PBE0-D3(BJ)//ωB97X-D3(BJ) gives the gas-phase dissociative ionization e⁻ + SiH2(thf) → SiH2 + THF⁺ + 2 e⁻ (thf: tetrahydrofuran) (remark: not checked against measurements) a thermochemical threshold energy at 0 K of 10.05 eV.
ωB97M(2)//PBE0-D3(BJ) gives the gas-phase reaction TaCl4(OtBu) → TaCl4(OH) + Me2C=CH2 (remark: not checked against measurements) a reaction enthalpy at 298 K of 104.6 kJ/mol.
r2SCAN predicts that MoSi₂ (molybdenum disilicide) (I4/mmm) (C11b crystal, pulled along [100], hydrostatic confining pressure held at 8 GPa, other stresses relaxed, stress and strain exclude the hydrostatic preload) (remark: past the first instability in r2SCAN) has a strain enthalpy (at 15% tensile strain) of 290.0 meV/atom, a strain enthalpy (at 16% tensile strain) of 321.6 meV/atom, a strain enthalpy (at 17.5% tensile strain) of 372.8 meV/atom and a strain enthalpy (at 20% tensile strain) of 444.5 meV/atom.
PBEsol predicts that off-center O on Si's site in Rh2Si (Pnma) (remark: not checked against measurements) has a formation energy relative to that of O's most stable site (extreme Rh-rich limit, where a native defect costs no energy) of 0.00 eV, a formation energy relative to that of O's most stable site (extreme Si-rich limit, where a native defect costs no energy) of 3.19 eV and a formation energy relative to that of O's most stable site (chemical potentials midway between their two extremes) of 1.12 eV.
LDA predicts that SrHfO₃ perovskite (1 Sr_Hf + 1 O vacancy per 8 f.u.) (lowest-energy configuration found, zero stress, space group P1, pseudocubic axes with a ≤ b ≤ c) (remark: the same calculation in PBEsol on the r2SCAN+rVV10 structure missed its lab check) has an optical permittivity along a of 4.35, an optical permittivity along b of 4.33 and an optical permittivity along c of 4.31.
LAK + Boltzmann transport with a constant mean free path gives YRh5 (P6/mmm) (r2SCAN structure) (remark: the same calculation in r2SCAN missed its lab check) an ordinary weak-field Hall coefficient at 295 K (negative if electron-like) (field along a) of 0.588 ×10⁻¹⁰ m³/C, an ordinary weak-field Hall coefficient at 295 K (negative if electron-like) (field along c) of 1.40 ×10⁻¹⁰ m³/C and an ordinary weak-field Hall coefficient at 295 K (negative if electron-like) (averaged over directions) of 0.859 ×10⁻¹⁰ m³/C.
PBEsol ΔSCF on r²SCAN+rVV10 geometries predicts that a C atom (in a molecule with no bond to the surface; bonded to O and 2 C; one of 2 alike) of intact adsorbed acetylacetone (enol) on hydroxylated α-Al2O3(0001), with 15.3 bridging OH per nm² (coverage 0.73 per nm²) (remark: less sure, as electrons probably drifted into a level that the hole pulls down) has a core-level C 1s binding energy (from the vacuum level of the adsorbate-free surface, calibrated to one measured line) of 291.83 eV.
B2GP-PLYP-D3(BJ)//ωB97X-D3(BJ) gives the fragmentation of an isolated Cu(CO)₃ molecule into Cu(CO)₂⁻ and CO upon electron attachment (remark: not checked against measurements) a thermochemical threshold energy at 0 K of 0.14 eV.
r²SCAN-D4//ωB97X-D3(BJ) gives the gas-phase dissociative electron attachment e⁻ + YH(NHMe)2 → Y(NHMe)2 + H⁻ (remark: not checked against measurements) a thermochemical threshold energy at 0 K of 2.27 eV.
LAK gives C_O in the TiN(001)/a-SiO₂/TiN(001) stack with 1.7 excess O per nm² (at interface 1, 2.7 Å away from the last atomic plane of the electrode, bonded to 2×Si and 1×Ti, 8.6×10¹³ cm⁻²) (remark: one site in one model; the defect moves or rebonds away from this site; includes another atom's leaving its site; another form of the defect shifts it differently; only its sign was checked against measurements) a shift of the electron barrier (positive if the effective work function rises) of 0.54 eV.
r²SCAN + T-matrix and Boltzmann transport gives Co on Ga's site in wurtzite GaN (P63mc) (charge -1, 3 unpaired electrons, no free-carrier scattering, 1e20 defects/cm³, averaged over directions) (remark: this method missed its lab check on dopants that give free carriers; the defect's scattering is probably a little low; leaves out scattering by the defect's spin or reorientation) a reduction of the lattice thermal conductivity at 300 K of 21 % and an added thermal resistivity at 300 K of 1.1 m K/kW.
r²SCAN+rVV10 predicts that the reaction Si-Si + HCl → Si-Cl + H-Si of one molecule with one Si-Si bond in non-crystalline SiC hydrogenated to 42 at.% H (cell formula Si₄₀C₄₄H₆₀) (at one 2.49 Å bond picked for a low product, with the attacked Si bonded to 1 H, 2 C and 1 Si, and the leaving Si to 3 C and 1 Si at angles of 98°, 107° and 135° to the bond, in the product) (remark: the glass is a bond-switching model) has a Bader charge of the attacked Si of 2.79 e, a Bader charge of the leaving Si of 2.69 e, a Bader charge of the molecule's Cl of -0.78 e and a Bader charge of the transferred H of -0.68 e.